Calculated properties

RPBE//r²SCAN+rVV10 run on GaN(10-10) terminated by one OH per top Ga and one H per top N, loaded with 8.1 HCl/nm², 0.99 nm² cell (remark: a rebuilt layer, which a real surface needn't reach) finished: ΔV_vac relative to the unmodified surface, referenced to the bulk-like potential in the slab interior = 1.79 eV
RPBE on r²SCAN geometries run on niobium disilicide (NbSi2) in P6222, #180, Cd_Si center (remark: not checked against measurements) finished: heat of solution of cadmium (references: bulk Cd and bulk Si) = 2.22 eV
ωB97X-D3(BJ) run on reactant complex of the gas-phase abstraction Ni(tmeda)Cl2 + NH2 → Ni(CH3N(CH3)CH2CHN(CH3)CH3)Cl2 + NH3, doublet; tmeda: tetramethylethylenediamine (remark: spin-contaminated) finished: net spin population on the first reactant fragment = 1.62
r²SCAN with half a core hole run on glassy Ga2O3, O atom (neighbours Ga at 1.87 Å (which has 4 O), Ga at 1.97 Å (5 O), Ga at 1.99 Å (5 O)), defect-free, quenched sample 1, 1 eV broadening, energy scale calibrated to ZnO's measured peak (remark: such values missed their lab check; a learned potential made the glass) finished: rising-edge energy at 0.25 Mb in the O K-edge absorption spectrum = 532.50 eV, O K-edge XAS intensity-weighted average energy (IWAE, 528–548 eV) = 539.15 eV, position of the 1st of 3 absorption peaks at the O K edge = 535.3 eV, energy of the 2nd of 3 maxima in the oxygen K-edge X-ray absorption spectrum = 538.9 eV, energy of the 3rd of 3 absorption maxima at the oxygen K edge = 541.7 eV
r²SCAN+rVV10//rev-vdW-DF2 run on SiHCl2 on Si-terminated C54 TiSi2(111) with preadsorbed CH3 (10.3 nm⁻²), 1.36 nm² cell (remark: the same calculation in rev-vdW-DF2 missed its lab check on clean surfaces; the surface itself rearranges; includes a transfer of charge that depends on the cell, and is probably overstated; the layer has a lower arrangement that the search missed; may include a further rebuilding of the surface) finished: formation energy relative to HCl(g), SiH4(g) and H2(g) = -0.60 eV
r²SCAN run on glassy In2O3, In atom (bonded to 5 O; to 6 O without the defect; 3.84 Å from the defect) at interstitial H (charge +1; as a hydroxyl; nearest metals In at 2.4 Å, In at 2.4 Å, In at 2.5 Å, In at 2.7 Å and In at 3.5 Å) (remark: not checked against measurements; a learned potential made the glass; the structure isn't a minimum in HSE06; without the cell's charged background, about 0.2 eV higher per unit of positive charge; with the core hole its sign may differ) finished: initial-state ΔBE(In 1s) vs. the In mean in the defect-free film = 0.25 eV, change in the atom's initial-state In 1s binding energy on introducing the defect = 0.30 eV
PBEsol run on hydroxylated m-HfO2(-111) (2.3 terminal OH and 2.3 μ-OH per nm²), band of the symmetric Hf-O stretch of OH bonded to two Hf (mixed with the bend of OH bonded to two Hf; Hf-O stretch of OH bonded to two Hf; 2 modes per cell) at the reacting site after the step O-H* + HfCl4 → O-HfCl3* + HCl, 1.3 nm² cell (remark: such values missed their lab check in r2SCAN+rVV10; the product may have lower forms; less sure, as it couples to atoms that were held) finished: intensity-weighted average harmonic wavenumber = 482 cm⁻¹
PBEsol ΔSCF on r²SCAN+rVV10 geometries run on bare CoSi2(111) slab whose topmost trilayer is Si–Co–Si, C atom (bonded to 3 H and N; C-N 1.49 Å; one of 8 alike) of intact adsorbed Ta(NMe2)5, coverage 0.91 per nm² (remark: not checked against measurements; at best metastable, as a reacted form is lower) finished: C 1s binding energy plus the adsorbate-free surface's work function, minus the 1s binding energy of C bonded to 3 H and N in gas-phase Ta(NMe2)5 = -0.23 eV
r²SCAN+rVV10//rev-vdW-DF2 run on HfH(NH)Cl* → HfH(NH)* + Cl* on Hf/N-terminated HfN(100) (remark: the same calculation in rev-vdW-DF2 missed its lab check) finished: activation energy (E_a) relative to the adsorbed reactant state = 0.99 eV
r²SCAN+rVV10 run on Lu-substituted Pbca ZrO2 (antipolar orthorhombic), Lu/(all cations) = 6.25%, compensating O vacancy site fraction = 1.56%, clamped to the polar phase's (111) plane at 0% biaxial strain, in its own lowest orientation, one quasi-random Zr30Lu2O63 cell finished: ECN(Lu) = 6.4, mean Lu bond length = 2.220 Å, ECN(Zr) = 6.7, mean Zr bond length = 2.148 Å, ECN(O) = 3.4, mean O bond length = 2.150 Å
r²SCAN+rVV10 run on perovskite BaTiO3 with 2 Ba replaced by Pb in a supercell of 8 formula units, one quasi-random cell, stress-free, space group Cm, pseudocubic axes a ≤ b ≤ c (remark: this method missed its lab check; the cell is polar, so this may be a frozen ferroelectric's response) finished: soft-mode wavenumber along a = 56 cm⁻¹, soft-mode frequency ω_s in the b direction = 56 cm⁻¹, c-axis soft-mode frequency = 56 cm⁻¹, a-axis soft-mode contribution normalized to the a-axis ionic dielectric constant = 0.11, b-axis soft-mode contribution normalized to the b-axis ionic dielectric constant = 0.11, soft-mode fraction of the ionic dielectric tensor component ε_ion,cc = 0.34
r²SCAN run on scandium-doped GaAs (F-43m) with a dopant concentration of 6.9×10²⁰ atoms/cm³ (3.12% of the gallium replaced), periodic array of neutral dopants, at the undoped r2SCAN lattice, no spin-orbit coupling (remark: not checked against measurements) finished: host-band free-carrier density normalised to the dopant density = 0.00
HSE06 on r²SCAN geometries run on non-crystalline In-Zn oxide of metal composition In:Zn = 1:5, In atom (bonded to 5 O; to 6 O without the defect; 2.56 Å from the defect) at an O vacancy holding one H (charge -1; as H on metal; the missing O was bonded to 2 In and 1 Zn; nearest metals In at 1.7 Å, Zn at 1.8 Å, In at 2.6 Å, Zn at 2.8 Å and In at 3.0 Å) (remark: such values missed their lab check, which had only other elements; a learned potential made the glass; it may ionize in a larger cell; metals trap two of the electrons, and in HSE06 such forms are almost never as stable as charge +1) finished: ¹¹⁵In quadrupolar coupling constant C_Q = 263 MHz
PBEsol run on Si(100)-(2×1), with one H on each dimer atom, band of the Hf-N stretch of N bonded to two C and Hf (mixed with the rock of CH3 bonded to C; skeletal bend at N bonded to two C and Hf; one mode per cell) at the reacting site after the step Si-H* + Hf(NEt2)4 → Si-Hf(NEt2)3* + HNEt2, 1.2 nm² cell (remark: not checked against measurements; the product may have lower forms; rough, from few k-points) finished: IR intensity per cell summed over both in-plane directions = 14 km/mol
HSE06 on r²SCAN+rVV10 geometries run on ZrO2 (polar orthorhombic, No. 29) doped with Ge and Ce on 3.12% and 3.12% of the cation sites respectively, stress-free, one quasi-random Zr30GeCeO64 cell, uniform polarization reversal through the tetragonal structure (remark: not checked against measurements) finished: polarisation switching barrier = 15.8 meV per formula unit
PBEsol ΔSCF on HSE06 geometries run on a-ZrO2/a-Al2O3 stack, Al atom (bonded to 4 O at 1.76 to 1.95 Å and 1 Zr at 3.20 Å; 1.8 Å from the defect's centre; 1.0 Å into the amorphous Al2O3 from the interface) at an O vacancy (charge +1; spin moment 1 μB; 0.5 Å into the amorphous Al2O3 from the interface) in a stack (remark: atoms' shifts narrowly missed their lab check; one small model of the interface; includes a move of the unpaired electrons, which photoemission may not show; the frozen core made Al's shifts 12% off in test molecules) finished: final-state (screening) contribution to the Al 2p binding energy shift relative to the same atom in the defect-free structure = -0.53 eV
r²SCAN with HSE06 band edges run on cubic scandium oxide in Ia-3, #206, Ti_i center (remark: a lower state may be missing; a charge may not be stable) finished: minimum stable charge q_min = -2 e
HSE06 on r²SCAN+rVV10 geometries run on lanthanum-doped ZrO2 in the polar Pca2_1 phase, La on 6.25% of cation sites with compensating V_O on 1.56% of O sites, clamped to the polar phase's (111) plane at +2% biaxial strain, in its own lowest orientation, one quasi-random Zr30La2O63 cell (remark: not checked against measurements) finished: highest occupied level relative to that of the polar Pca2_1 film, aligned at the anions = 0.00 eV, conduction band minimum relative to that of the polar Pca21 film (aligned at the anions) = 0.00 eV
rev-vdW-DF2//r²SCAN+rVV10 run on adsorbed SiHCl3 on clean AlN(10-10), coverage 1.08 per nm², reacted: split into SiHCl2 (on Al and N) and Cl (on Al), 1 Si-Cl bond opened (remark: not checked against measurements; other products may be lower) finished: reactive chemisorption energy, gas-phase reference (negative = exothermic) = -3.49 eV
HSE06-D3(BJ)//r²SCAN+rVV10 run on dried amorphous SiO2, with strained, exposed Si and 1.4 free OH per nm², reaction O-H* + WF6 → O-WF5* + HF (first ligand exchange), 1.45 nm² cell (remark: not checked against measurements; one patch of a glass that a learned potential made) finished: energy of the separated products relative to the separated reactants = -0.40 eV, ΔE (separated reactants → adsorbed products, before desorption) = -0.83 eV, desorption energy of the gas-phase product = 0.42 eV
PBEsol on HSE06 geometries run on m-zirconia, (Ta_Zr–Ca_Zr) defect complex, charge 0, spin 1/2, about C1 symmetry (remark: this charge is never the stable one) finished: summed spin population Σρ(Ca) = 0.00 electrons, summed spin population Σρ(O) = 1.04 electrons, summed spin population Σρ(Ta) = 0.00 electrons, summed spin population Σρ(Zr) = -0.04 electrons
LAK on r²SCAN geometries run on non-crystalline In–Ga–Zn oxide with [In]:[Ga]:[Zn] = 2:3:1, Ga atom (bonded to 4 O; 3.44 Å from the defect) at an O vacancy holding one H (charge -1; as H on metal; the missing O was bonded to 2 In and 2 Ga; nearest metals In at 1.6 Å, In at 2.1 Å, Ga at 2.2 Å, Ga at 2.3 Å and Zn at 3.4 Å) (remark: such values missed their lab check; a learned potential made the glass; metals trap two of the electrons, and in HSE06 such forms are almost never as stable as charge +1) finished: C_Q (e²qQ/h) of ⁷¹Ga = -19.5 MHz
r²SCAN run on non-crystalline In–Ga–Zn oxide with [In]:[Ga]:[Zn] = 10:1:1, O atom (of a hydroxyl; neighbours In at 2.14 Å (which has 6 O), In at 2.25 Å (6 O), In at 2.30 Å (6 O); H at 0.989 Å; 0.99 Å from the defect) at interstitial H (charge +1; as a hydroxyl; nearest metals In at 2.4 Å, In at 2.6 Å, In at 2.7 Å, In at 2.8 Å and In at 3.1 Å) (remark: such values missed their lab check; a learned potential made the glass; the sign means little, as η is near 1) finished: ¹⁷O C_Q = 4.97 MHz, EFG tensor asymmetry = 0.98
HSE06 run on hafnon (hafnium silicate), (H_i–La_Hf) defect complex, charge -1, spin 1/2, about C1 symmetry, nucleus: Hf with 8 O at 2.10 to 2.40 Å, 4.07 Å from the atom with the most spin (remark: this charge is never the stable one; the isotropic part lacks core polarization) finished: ¹⁷⁷Hf A-tensor eigenvalue of smallest magnitude = 18.4 MHz, ¹⁷⁷Hf A-tensor eigenvalue of intermediate magnitude = 18.4 MHz, largest-magnitude principal value of the ¹⁷⁷Hf hyperfine tensor = 23.2 MHz
r²SCAN+rVV10 run on 4H-SiC(0001), with one H on each top Si atom, etch step (*C)3SiH + H2O2(g) → (*C)2SiH(OH) + *C(OH) (H2O2 breaking the Si-C back bond), 0.98 nm² cell (remark: on the hexagonally stacked one of this polytype's two terraces) finished: vacuum-aligned HOMO level of the starting slab = -6.13 eV, lowest unoccupied level of the slab relative to the vacuum level before reaction = -3.29 eV
harmonic transition-state theory on r²SCAN+rVV10//rev-vdW-DF2 run on (CH3)2NNH2* dissociation into N(CH3)2* and NH2* on O-precovered Ru(0001) (9.8 O/nm²), 1.02 nm² cell (remark: the same calculation in rev-vdW-DF2 missed its lab check on clean surfaces' barriers; any barrier to entering the layer is left out; may be too fast, as any rise to the separated fragments isn't counted) finished: log10 of the probability of reaction per impinging gas molecule at 300 °C, provided the layer does not block it = 0.0
rev-vdW-DF2 run on elementary step HI_ad → H_ad + I_ad on the Mo(110) surface in the presence of 1.7 coadsorbed C6H6 per nm², 1.75 nm² cell (remark: this method missed its lab check on clean surfaces' barriers; the clean surface was searched harder than the layer; the clean surface's cell may differ in width; the clean surface's value is doubtful) finished: E_TS(covered) − E_TS(clean), both relative to the gas phase = 0.01 eV
HSE06 on r²SCAN geometries run on non-crystalline In-Ga oxide of metal composition In:Ga = 1:5, Ga atom (bonded to 4 O; 2.33 Å from the defect) at an O vacancy with two H 4.0 and 5.8 Å away (charge +2; as one H on metal and a hydroxyl; the missing O was bonded to 3 Ga; the metals nearest to the vacant site are Ga at 2.1 Å, Ga at 2.2 Å, Ga at 2.6 Å, Ga at 2.8 Å and Ga at 3.0 Å) (remark: such values missed their lab check; a learned potential made the glass; includes a lasting rearrangement of the glass) finished: C_Q (e²qQ/h) of ⁷¹Ga = 27.7 MHz
binary-encounter-Bethe (BEB) theory on Hartree-Fock orbitals with an ωB97M-V threshold run on gaseous CoH(CO)2, name: dicarbonylhydridocobalt (remark: not checked against measurements; its ionization threshold is unsure) finished: electron-impact ionization rate constant (Maxwellian EEDF, T_e = 2 eV) = 3.3e-16 m³/s, electron-impact ionization rate constant (Maxwellian EEDF, T_e = 3 eV) = 2e-15 m³/s, electron-impact ionization rate constant (Maxwellian EEDF, T_e = 5 eV) = 1.1e-14 m³/s
r²SCAN+rVV10 run on polar Pca2_1 Hf0.5Zr0.5O2(111) slab between the (0001) faces of two ruthenium electrodes shorted together, 6 cation planes thick, ordered alloy, hcp Ru strained to fit the film, abrupt single-domain model, polarization counted from cubic fluorite, polarized from bottom to top, with one added O atom just under cation plane 6 from the bottom (by its place in the cubic fluorite), one per 45 Å², neutral cell (remark: not checked against measurements; the added atom left the layer that it was put in) finished: formation energy of the added O, relative to O2 at 0 K, uncorrected = -3.34 eV, electron donation from the defect to the bottom electrode (BE) atoms by Bader partitioning = -0.04, ΔN_e (Bader, defect to top electrode's own atoms) = -0.82, Bader charge of the added O = -1.16 e
HISS run on interstitial oxygen near the SiO2-on-Si0.75Ge0.25(001) interface, Si0.75Ge0.25 strained to Si, 1.2 Å into the Si0.75Ge0.25 from interface 2, bonded to 2 Si at charge 0, Fermi level at the VBM of Si0.75Ge0.25, against O2 molecules (remark: one site in one model; not checked against measurements) finished: formation energy of the defect with charge q = 0 = -3.88 eV
rev-vdW-DF2 run on carbon interstitial in the subsurface region of Al3Ta(110) (Al-terminated), 1.4 C atoms/nm², most stable site up to 2.15 Å deep finished: vertical position of C above the clean surface's outermost atoms = -2.51 Å, closest carbon–aluminum contact distance = 2.04 Å, closest carbon–tantalum contact distance = 2.05 Å, Bader effective charge of C = -2.64 e